rev-vdW-DF2 run on bare tetragonal SrTiO3(001), TiO2-ended, ordered monolayer of the sulfonic acid C12H26O3S (R-SO3H → RSO3* + H*, R = dodecyl, H* on a surface anion), Γ = 4.95 molecules nm⁻², 3/cell (remark: not checked against measurements) finished: energy of reaction per attached molecule starting from the unfunctionalised substrate and the gas (negative if downhill) = -2.96 eV, area-normalised energy of reaction between the uncoated substrate and the vapour (negative when exothermic) = -14.6 eV/nm²
r2SCAN+rVV10 on rev-vdW-DF2 geometries run on bare Ir(111), ordered monolayer of the phosphonic acid C6H6F9O3P (R-PO(OH)2 → RPO3H* + ½ H2, R = 1H,1H,2H,2H-perfluorohexyl), 2.62 molecules per nm², 1 per cell (remark: not checked against measurements; a thicker slab probably binds a little more strongly) finished: energy of reaction per attached molecule starting from the unfunctionalised substrate and the gas (negative if downhill) = -1.82 eV
BEEF-vdW on rev-vdW-DF2 geometries run on 4H-SiC(0001), with one OH on each top Si atom, ordered monolayer of the aminosilane C15H35NOSi (O-H* + R-SiMe2(NMe2) → O-SiMe2R* + HNMe2, R = 11-hydroxyundecyl), 3.05 molecules per nm², 1 per cell (remark: not checked against measurements; on the hexagonally stacked one of this polytype's two terraces) finished: energy of reaction per attached molecule starting from the unfunctionalised substrate and the gas (negative if downhill) = -0.63 eV
BEEF-vdW on rev-vdW-DF2 geometries run on clean RuAl(110) surface, ordered monolayer of the sulfonic acid C8H18O3S (R-SO3H → RSO3* + ½ H2, R = octyl), Γ = 3.19 molecules nm⁻², 2/cell (remark: not checked against measurements; r2SCAN+rVV10's magnetism here may be an artefact) finished: energy of reaction per attached molecule starting from the unfunctionalised substrate and the gas (negative if downhill) = -1.75 eV, work function Φ of the uncoated substrate = 4.91 eV
optB88-vdW on rev-vdW-DF2 geometries run on clean NiAl(110) surface, ordered monolayer of the phosphonic acid C11H23O3P (R-PO(OH)2 → RPO3H* + ½ H2, R = undec-10-enyl), Γ = 4.33 molecules nm⁻², 1/cell (remark: not checked against measurements) finished: energy of reaction per attached molecule starting from the unfunctionalised substrate and the gas (negative if downhill) = -3.69 eV
r2SCAN+rVV10 on rev-vdW-DF2 geometries run on bare AlN(10-10), ordered monolayer of the sulfonic acid C8H18O3S (R-SO3H → RSO3* + H*, R = octyl, H* on a surface anion), 4.32 molecules per nm², 2 per cell (remark: not checked against measurements) finished: energy of reaction per attached molecule starting from the unfunctionalised substrate and the gas (negative if downhill) = -5.22 eV
rev-vdW-DF2 run on rutile TiO2, clean (110) surface, ordered monolayer of the phosphonic acid C18H39O3P (R-PO(OH)2 → RPO3H* + H*, R = octadecyl, H* on a surface anion), Γ = 3.49 molecules nm⁻², 2/cell (remark: not checked against measurements; sensitive to the slab's thickness; protons moved, so the layer isn't quite the equation's product) finished: energy of reaction per attached molecule starting from the unfunctionalised substrate and the gas (negative if downhill) = -3.83 eV, area-normalised energy of reaction between the uncoated substrate and the vapour (negative when exothermic) = -13.3 eV/nm²
rev-vdW-DF2 run on clean Rh(111) single-crystal surface, ordered monolayer of the alkyne C12H5F17 (R-C≡CH → RCC* + ½ H2, R = 1H,1H,2H,2H-perfluorodecyl), Γ = 3.22 molecules nm⁻², 2/cell (remark: not checked against measurements) finished: energy of reaction per attached molecule starting from the unfunctionalised substrate and the gas (negative if downhill) = -2.68 eV, area-normalised energy of reaction between the uncoated substrate and the vapour (negative when exothermic) = -8.6 eV/nm², work function Φ of the uncoated substrate = 5.45 eV
BEEF-vdW on rev-vdW-DF2 geometries run on Si(111), with one OH on each top Si atom, ordered monolayer of the silanetriol C8H20O3Si (O-H* + R-Si(OH)3 → O-Si(OH)2R* + H2O, R = octyl), Γ = 3.91 molecules nm⁻², 2/cell (remark: not checked against measurements; the silanes aren't cross-linked) finished: energy of reaction per attached molecule starting from the unfunctionalised substrate and the gas (negative if downhill) = -0.96 eV
BEEF-vdW on rev-vdW-DF2 geometries run on clean Pt(111) single-crystal surface, ordered monolayer of the alkyne C10H18 (R-C≡CH → RCC* + ½ H2, R = octyl), Γ = 5 molecules nm⁻², 1/cell (remark: not checked against measurements) finished: energy of reaction per attached molecule starting from the unfunctionalised substrate and the gas (negative if downhill) = -1.02 eV, work function Φ of the uncoated substrate = 5.92 eV
optB88-vdW on rev-vdW-DF2 geometries run on clean Re(0001) single-crystal surface, ordered monolayer of the amine C12H27N (R-NH2 → RNH2*, R = dodecyl), Γ = 3.81 molecules nm⁻², 1/cell (remark: not checked against measurements) finished: energy of reaction per attached molecule starting from the unfunctionalised substrate and the gas (negative if downhill) = -2.40 eV
BEEF-vdW on rev-vdW-DF2 geometries run on bare TiN(100), ordered monolayer of the alcohol C18H38O (R-OH → RO* + ½ H2, R = octadecyl), 4.48 molecules per nm², 2 per cell (remark: not checked against measurements) finished: energy of reaction per attached molecule starting from the unfunctionalised substrate and the gas (negative if downhill) = -2.41 eV, work function Φ of the uncoated substrate = 3.14 eV